Computed values

When Ga2Te5 in Cmc21 is calculated with r2SCAN+rVV10, the formation energy is -0.3 eV per atom.
When YAgPb2S4 in P2/m is calculated with LDA, the formation energy is -1.0 eV per atom.
When NiFeSe₂ in #115 is calculated with r2SCAN-L (remark: not the ground state; doubtful: it includes the strain energy of another functional's geometry), the formation energy is -0.3 eV per atom.
We ran r²SCAN on La6Sb2Se3S in C2 and found that its formation energy is -2.0 eV per atom.
We ran r²SCAN on GeSn₂SiO₈ in #35 and found that its formation energy is -2.1 eV per atom.
When CuTl₃P₂Te₂ in #115 is calculated with r²SCAN, the formation energy is 0.0 eV per atom.
We ran SevenNet-0 (machine-learned potential) on Sn₂S₃Se in #156 (remark: doubtful: it includes the strain energy of another functional's geometry) and found that its formation energy is -0.2 eV per atom.
We ran SevenNet-l3i5 (machine-learned potential) on cubic spinel zinc orthogermanate in #227 and found that its formation energy is -1.5 eV per atom.
When SrCaAuP in F-43m is calculated with LDA, the formation energy is -0.9 eV per atom.
When Ba₂SnPbO₆ in #12 is calculated with r²SCAN, the formation energy is -2.2 eV per atom.
We ran LDA on GaClBrI in #11 and found that its formation energy is -1.0 eV per atom.
When Ga₂SSe₂ in #44 is calculated with LDA, the formation energy is -0.6 eV per atom.
When Mg₂PbSnS₄ in #10 is calculated with rMS-RPBEl (remark: doubtful: it includes the strain energy of another functional's geometry), the formation energy is -0.8 eV per atom.
When Sc₅InAlN₇ in #160 is calculated with r²SCAN, the formation energy is -1.7 eV per atom.
When Cd₃STe₂ in #44 is calculated with r2SCAN+rVV10, the formation energy is -0.6 eV per atom.
We ran r²SCAN on Zr2TiIr2In3 in Amm2 and found that its formation energy is -0.7 eV per atom.
We ran PET-OMat-S (machine-learned potential) on Ti₂ZnAl₃ in #166 and found that its formation energy is -0.3 eV per atom.
When BiSAt in #11 is calculated with r2SCAN+rVV10 (remark: doubtful: it includes the strain energy of another functional's geometry), the formation energy is -0.5 eV per atom.
When CdZn₃S₄ in #38 is calculated with SevenNet-0 (machine-learned potential), the formation energy is -0.7 eV per atom.
When CsCuO in #63 is calculated with MS-PBEl, the formation energy is -0.9 eV per atom.
When Mg3Pt6Co2Ni in C2/m is calculated with HSE (remark: doubtful: the cell isn't fully relaxed), the formation energy is -0.7 eV per atom.
When Rb2SCl6 in Fm-3m is calculated with LDA, the formation energy is -1.3 eV per atom.
We ran HSE on NbRuBi in #216 and found that its formation energy is -0.3 eV per atom.
When Ga₂AsSb in #166 is calculated with HSE (remark: doubtful: it includes the strain energy of another functional's geometry), the formation energy is 0.0 eV per atom.